Calculated properties

Within PET-OMat-S (machine-learned potential), Ti4Ag [I4/mmm, #139] is found to have a cell volume per atom of 17.3 Å^3/atom. Within optB88-vdW, PtPdTi2Ge2 [P-4m2, #115] is found to have an enthalpy of mixing ΔH_mix from the F-43m end members TiPtGe and TiPdGe of 0.783 meV/atom. Within r²SCAN, TiHf4Sc [Amm2, #38] (+2.4% isotropic strain within the (100) plane) is found to have a lattice parameter a of 4.893 Å, a b of 9.753 Å, a lattice parameter c of 5.633 Å, a mass density of 9.969 g/cm^3, an average nearest-neighbour interatomic distance of 3.061 Å and a shortest Hf–X distance (X in the first shell) of 3.035 Å. Al10NbW [P312, #149] was studied in GGA-PBEsol, where its C33 equals 262.6 GPa, its C44 equals 97.85 GPa, its Hill-averaged Poisson ratio equals 0.204, its isotropic aggregate VP equals 7.075 km/s, its shear sound speed (polycrystalline) equals 4.316 km/s and its Debye temperature from elastic constants equals 568.4 K.